First-principles data

## Hf₂Cu₂Sn (space group Cmmm)
r2SCAN results
free-carrier plasma frequency: 4.16 eV
Fermi velocity vF (rms): 4.00 ×10⁵ m/s
λ × ρ0: 12.6 ×10⁻¹⁶ Ω m²
ωp,min: 3.58 eV
largest principal plasma frequency: 5.11 eV
product of resistivity and electron mean free path along the most favourable axis: 8.45 ×10⁻¹⁶ Ω m²

## Ti₂WFe₅B₂ (space group P4/mbm)
r2SCAN results
free-carrier plasma frequency: 0.78 eV
Fermi velocity vF (rms): 1.98 ×10⁵ m/s
λ × ρ0: 169 ×10⁻¹⁶ Ω m²
ωp,min: 0.76 eV
largest principal plasma frequency: 0.79 eV
product of resistivity and electron mean free path along the most favourable axis: 164 ×10⁻¹⁶ Ω m²

## CaAu₂Al₂ (space group I4/mmm)
r2SCAN results
free-carrier plasma frequency: 6.12 eV
Fermi velocity vF (rms): 7.86 ×10⁵ m/s
λ × ρ0: 10.9 ×10⁻¹⁶ Ω m²
ωp,min: 5.20 eV
largest principal plasma frequency: 6.53 eV
product of resistivity and electron mean free path along the most favourable axis: 9.58 ×10⁻¹⁶ Ω m²

## NiAs-type NiBi (space group P63/mmc)
r2SCAN results
free-carrier plasma frequency: 6.39 eV
Fermi velocity vF (rms): 6.91 ×10⁵ m/s
λ × ρ0: 9.22 ×10⁻¹⁶ Ω m²
ωp,min: 5.68 eV
largest principal plasma frequency: 6.72 eV
product of resistivity and electron mean free path along the most favourable axis: 8.39 ×10⁻¹⁶ Ω m²

## Y2Ni2Ga7Ge (space group I4mm)
r2SCAN results
free-carrier plasma frequency: 4.52 eV
Fermi velocity vF (rms): 6.82 ×10⁵ m/s
λ × ρ0: 17.4 ×10⁻¹⁶ Ω m²
ωp,min: 2.16 eV
largest principal plasma frequency: 5.32 eV
product of resistivity and electron mean free path along the most favourable axis: 12.6 ×10⁻¹⁶ Ω m²

## HfZr₂Sn₄Sb₂ (space group C2)
r2SCAN results
free-carrier plasma frequency: 3.85 eV
Fermi velocity vF (rms): 6.22 ×10⁵ m/s
λ × ρ0: 23.0 ×10⁻¹⁶ Ω m²
ωp,min: 3.79 eV
largest principal plasma frequency: 3.94 eV
product of resistivity and electron mean free path along the most favourable axis: 21.4 ×10⁻¹⁶ Ω m²

## YSc2AgN (space group P4/mmm)
r2SCAN results
free-carrier plasma frequency: 2.35 eV
Fermi velocity vF (rms): 2.52 ×10⁵ m/s
λ × ρ0: 26.8 ×10⁻¹⁶ Ω m²
ωp,min: 1.99 eV
largest principal plasma frequency: 2.52 eV
product of resistivity and electron mean free path along the most favourable axis: 24.3 ×10⁻¹⁶ Ω m²

## CaPt2Al2 (space group I4/mmm)
r2SCAN results
free-carrier plasma frequency: 5.97 eV
Fermi velocity vF (rms): 8.05 ×10⁵ m/s
λ × ρ0: 11.5 ×10⁻¹⁶ Ω m²
ωp,min: 4.66 eV
largest principal plasma frequency: 6.53 eV
product of resistivity and electron mean free path along the most favourable axis: 9.39 ×10⁻¹⁶ Ω m²

## ordered Sr₀.₅Ca₀.₅Cu₅ (space group Pmmm)
r2SCAN results
free-carrier plasma frequency: 5.67 eV
Fermi velocity vF (rms): 6.99 ×10⁵ m/s
λ × ρ0: 11.6 ×10⁻¹⁶ Ω m²
ωp,min: 4.70 eV
largest principal plasma frequency: 7.15 eV
product of resistivity and electron mean free path along the most favourable axis: 7.81 ×10⁻¹⁶ Ω m²

## La3YCo (space group C2/m)
r2SCAN results
free-carrier plasma frequency: 2.31 eV
Fermi velocity vF (rms): 2.61 ×10⁵ m/s
λ × ρ0: 26.3 ×10⁻¹⁶ Ω m²
ωp,min: 2.04 eV
largest principal plasma frequency: 2.61 eV
product of resistivity and electron mean free path along the most favourable axis: 21.0 ×10⁻¹⁶ Ω m²

## HoCu₂Ge₂ (space group I4/mmm)
r2SCAN results
free-carrier plasma frequency: 4.74 eV
Fermi velocity vF (rms): 8.21 ×10⁵ m/s
λ × ρ0: 18.9 ×10⁻¹⁶ Ω m²
ωp,min: 4.31 eV
largest principal plasma frequency: 4.93 eV
product of resistivity and electron mean free path along the most favourable axis: 18.8 ×10⁻¹⁶ Ω m²

## CrRh₅Pt₂ (space group I4/mmm)
r2SCAN results
free-carrier plasma frequency: 6.68 eV
Fermi velocity vF (rms): 5.07 ×10⁵ m/s
λ × ρ0: 6.00 ×10⁻¹⁶ Ω m²
ωp,min: 6.03 eV
largest principal plasma frequency: 6.98 eV
product of resistivity and electron mean free path along the most favourable axis: 5.61 ×10⁻¹⁶ Ω m²

## TaVNiPt (space group Pmmm)
r2SCAN results
free-carrier plasma frequency: 5.60 eV
Fermi velocity vF (rms): 5.03 ×10⁵ m/s
λ × ρ0: 8.40 ×10⁻¹⁶ Ω m²
ωp,min: 5.53 eV
largest principal plasma frequency: 5.66 eV
product of resistivity and electron mean free path along the most favourable axis: 8.11 ×10⁻¹⁶ Ω m²

## LaScMg2Ag4 (space group R-3m)
r2SCAN results
free-carrier plasma frequency: 4.17 eV
Fermi velocity vF (rms): 4.20 ×10⁵ m/s
λ × ρ0: 13.4 ×10⁻¹⁶ Ω m²
ωp,min: 3.60 eV
largest principal plasma frequency: 4.42 eV
product of resistivity and electron mean free path along the most favourable axis: 12.2 ×10⁻¹⁶ Ω m²

## NiIr2O6 (space group P321)
r2SCAN+U results
free-carrier plasma frequency: 1.39 eV
Fermi velocity vF (rms): 1.24 ×10⁵ m/s
λ × ρ0: 38.5 ×10⁻¹⁶ Ω m²
ωp,min: 1.21 eV
largest principal plasma frequency: 1.69 eV
product of resistivity and electron mean free path along the most favourable axis: 28.7 ×10⁻¹⁶ Ω m²

## Mg2Au6Al (space group P42/mnm)
r2SCAN results
free-carrier plasma frequency: 5.63 eV
Fermi velocity vF (rms): 9.89 ×10⁵ m/s
λ × ρ0: 16.1 ×10⁻¹⁶ Ω m²
ωp,min: 5.20 eV
largest principal plasma frequency: 6.40 eV
product of resistivity and electron mean free path along the most favourable axis: 12.9 ×10⁻¹⁶ Ω m²

## Mn₄Se₂S₃ (space group C2/m)
r2SCAN results
free-carrier plasma frequency: 2.35 eV
Fermi velocity vF (rms): 3.69 ×10⁵ m/s
λ × ρ0: 35.0 ×10⁻¹⁶ Ω m²
ωp,min: 1.86 eV
largest principal plasma frequency: 2.68 eV
product of resistivity and electron mean free path along the most favourable axis: 28.5 ×10⁻¹⁶ Ω m²

## A15 Nb₃Pb (space group Pm3̄n)
r2SCAN results
free-carrier plasma frequency: 3.28 eV
Fermi velocity vF (rms): 2.27 ×10⁵ m/s
λ × ρ0: 11.7 ×10⁻¹⁶ Ω m²
transport spin polarization: -13 %

## CrSn₃Se₆ (space group R3)
r2SCAN+rVV10 results
free-carrier plasma frequency: 0.82 eV
Fermi velocity vF (rms): 1.42 ×10⁵ m/s
λ × ρ0: 116 ×10⁻¹⁶ Ω m²
ωp,min: 0.79 eV
largest principal plasma frequency: 0.88 eV
product of resistivity and electron mean free path along the most favourable axis: 112 ×10⁻¹⁶ Ω m²

## MgTaPt₂ (space group Pmm2)
r2SCAN results
free-carrier plasma frequency: 5.35 eV
Fermi velocity vF (rms): 5.63 ×10⁵ m/s
λ × ρ0: 10.5 ×10⁻¹⁶ Ω m²
ωp,min: 4.88 eV
largest principal plasma frequency: 6.15 eV
product of resistivity and electron mean free path along the most favourable axis: 8.20 ×10⁻¹⁶ Ω m²

## Ca₃Al₂Ge₄ (space group C2/m)
r2SCAN results
free-carrier plasma frequency: 3.18 eV
Fermi velocity vF (rms): 5.10 ×10⁵ m/s
λ × ρ0: 25.8 ×10⁻¹⁶ Ω m²
ωp,min: 2.33 eV
largest principal plasma frequency: 4.10 eV
product of resistivity and electron mean free path along the most favourable axis: 15.6 ×10⁻¹⁶ Ω m²

## TmPtSi (space group Pnma)
r2SCAN results
free-carrier plasma frequency: 4.24 eV
Fermi velocity vF (rms): 5.74 ×10⁵ m/s
λ × ρ0: 16.6 ×10⁻¹⁶ Ω m²
ωp,min: 3.48 eV
largest principal plasma frequency: 5.24 eV
product of resistivity and electron mean free path along the most favourable axis: 10.5 ×10⁻¹⁶ Ω m²

## La₈ZnAl₂ (space group Immm)
r2SCAN results
free-carrier plasma frequency: 2.32 eV
Fermi velocity vF (rms): 2.42 ×10⁵ m/s
λ × ρ0: 23.7 ×10⁻¹⁶ Ω m²
ωp,min: 2.19 eV
largest principal plasma frequency: 2.42 eV
product of resistivity and electron mean free path along the most favourable axis: 22.3 ×10⁻¹⁶ Ω m²

## La₂Ir₃PtGa₄ (space group P4̄m2)
r2SCAN results
free-carrier plasma frequency: 3.94 eV
Fermi velocity vF (rms): 4.77 ×10⁵ m/s
λ × ρ0: 15.8 ×10⁻¹⁶ Ω m²
ωp,min: 3.09 eV
largest principal plasma frequency: 4.30 eV
product of resistivity and electron mean free path along the most favourable axis: 13.1 ×10⁻¹⁶ Ω m²